Computed values

| formula | space group | case | theory | remark | result |
|---|---|---|---|---|---|
| bare Co(0001) | - | surface Co atom (bonded to H and 9 Co, and to Si of the adsorbate; 0.1 Å above the adsorbate-free surface's top heavy atom; one of 2 alike) beside reacted SiH2Cl2 (split into Cl2Si (on Co) and 2 × H (on Co)), coverage 1.19 per nm² | r2SCAN ΔSCF on r2SCAN+rVV10 geometries | its lab check passed, but had no case like this; other products may be lower; about the mean of a spin-split line | Co 2p3/2 relative binding energy (substrate line set to zero) 0.05 eV; initial-state contribution to the Co 2p3/2 core-level shift relative to the substrate peak -0.12 eV; relaxation contribution to the Co 2p3/2 chemical shift with respect to the substrate peak 0.17 eV |
| BaNiSn3 | I4mm, #107 | r2SCAN-optimized geometry | r2SCAN + Boltzmann transport with a constant relaxation time | this method missed its lab check on Hall coefficients for a constant mean free path | ordinary Hall coefficient R_0 at 295 K in a weak field parallel to a (negative for electron-like carriers) 3.66 ×10⁻¹⁰ m³/C; ordinary Hall coefficient R_0 in the low-field limit (T = 295 K, H ∥ c, negative for electrons) 4.59 ×10⁻¹⁰ m³/C; direction-averaged initial slope dρ_H/dB of the ordinary Hall resistivity at 295 K (negative if electron-like) 3.97 ×10⁻¹⁰ m³/C |
| non-crystalline In-Ga oxide of metal composition In:Ga = 1:2 | - | O atom (bonded to 3 In and 1 Ga; 2.90 Å from the defect) at interstitial H (charge +1; as a hydroxyl; nearest metals Ga at 2.3 Å, In at 2.5 Å, Ga at 2.7 Å, Ga at 2.8 Å and In at 3.1 Å) | r2SCAN | such values missed their lab check; a learned potential made the glass | oxygen-17 quadrupolar coupling C_Q -2.01 MHz; electric field gradient asymmetry parameter 0.56 |
| Si | - | H interstitial paired with a H interstitial, charge 0, atom: Si with 4 Si at 2.35 to 2.39 Å, 2.2 Å from the defect | PBEsol ΔSCF on r2SCAN geometries | such values missed their lab check; one k-point can split like atoms by about 0.3 eV; the frozen core may make Si's shifts 10 to 20% too large | Si 2p core-level shift relative to the perfect crystal 0.05 eV |
| InGaZnO4 in the amorphous phase | - | O atom (bonded to 2 Ga and 2 Zn at 1.88 to 2.26 Å), quenched structure 5, no defects | r2SCAN with semicore states | such values missed their lab check; a learned potential made the glass | oxygen-17 quadrupolar coupling C_Q -3.41 MHz |
| gaseous nPr | - | name: propyl radical | binary-encounter-Bethe (BEB) theory on Hartree-Fock orbitals with an ωB97M-V threshold | not checked against measurements | electron-impact ionization rate constant (Maxwellian EEDF, T_e = 2 eV) 2.4e-16 m³/s; electron-impact ionization rate constant (Maxwellian EEDF, T_e = 3 eV) 1.6e-15 m³/s; electron-impact ionization rate constant (Maxwellian EEDF, T_e = 5 eV) 1e-14 m³/s; electron-impact ionization rate constant (Maxwellian EEDF, T_e = 10 eV) 5.5e-14 m³/s |
| two-atom system of uncharged Fe and I in free space | - | lowest electronic state found, relative to the separated-atom limit | scalar-relativistic PBE0 | not checked against measurements | potential energy of interaction with the atoms 1.3 Å apart 43.92 eV; potential energy of interaction with the atoms 1.4 Å apart 27.82 eV; potential energy of interaction with the atoms 1.5 Å apart 17.26 eV; potential energy of interaction with the atoms 1.6 Å apart 10.26 eV; potential energy of interaction with the atoms 1.8 Å apart 2.457 eV; potential energy of interaction with the atoms 2 Å apart -0.930 eV |
| polar orthorhombic Pca21 phase of ZrO2 in which yttrium replaces 12.5% of the cations, filling consecutive cation planes normal to c one at a time, and 3.12% of the oxygen atoms are removed for charge balance | - | fully relaxed Zr28Y4O62 supercell, single-domain, x_1 along the long axis and x_3 along P, with P referenced to fluorite | PBEsol | not checked against measurements; the polar phase is strongly distorted; functionals disagree widely | piezoelectric stress coefficient e33 0.64 C m⁻² |
| monoclinic HfO2 | P21/c | P on O's site, charge +2, spin 1/2, on the O site with 3 Hf at a mean 2.08 Å, about C1 symmetry, nucleus: O with 1 P at 1.69 Å and 3 Hf at 2.20 to 2.26 Å, 1.69 Å from the atom with the most spin | DD-PBE0 on HSE06 geometries | this charge is never the stable one | ¹⁷O Fermi contact term -15.2 MHz; ¹⁷O dipolar hyperfine coupling T (A∥ = a_iso + 2T) -11.2 MHz; quadrupolar coupling constant χ of oxygen-17 -4.77 MHz; net unpaired spin inside the atomic Voronoi polyhedron 0.065 electrons |
| bare W(110) | - | reaction Hf(MeCp)2Me(OMe) → C14H19HfO* + H* (by C-H scission; Hf(MeCp)2Me(OMe) = methoxo(methyl)bis(methylcyclopentadienyl)hafnium) at a full inhibitor layer of 3-hexyne (bound by hexyne → C6H9* + ½ H2; 3.4 per nm²), 1.48 nm² cell | optB88-vdW//r2SCAN+rVV10 | not checked against measurements; a product has no bond to the surface, and might desorb | adsorbed-product state energy with respect to the isolated reactants 0.28 eV |
| AlN | - | Ta substitutional on Al, direction-averaged, q = +2, n_def = 1e20 cm⁻³, carrier-phonon scattering not included | PBEsol (partly with r2SCAN force constants) + T-matrix and Boltzmann transport | the same calculation in r2SCAN missed its lab check on dopants that give free carriers; the defect's scattering is probably a little low | decrease in the lattice contribution to the thermal conductivity at 300 K 70 %; 1/κ_defective − 1/κ_pristine at 300 K 7.3 m K/kW |
| NH2NH adsorbed on Ru(0001) precovered with 1.9 chd per nm² | - | 1.59 nm² cell, chd: 1,3-cyclohexadiene | rev-vdW-DF2 | this method missed its lab check on clean surfaces | formation energy ΔE_f with respect to gaseous NH3 and H2 0.38 eV |